Calculated properties

Formula; Case; Functional; Remark; E_TS relative to the separated reactants [eV]; Activation energy from the adsorbed state [eV]
non-crystalline SiO2 with 4.1 surface OH groups per square nanometer; "reaction [C2H3O2]* + MoOCl4 → Cl* + [C2H3O2]MoOCl3 at a full inhibitor layer of acetic acid (bound by AcOH + OH* → C2H3O2* + H2O; 3.4 per nm²), 1.45 nm² periodic slab model"; optB88-vdW//r²SCAN+rVV10; "not checked against measurements; an unconfirmed saddle; one patch of a glass that a learned potential made; the slab has a lower form"; 0.57; 1.68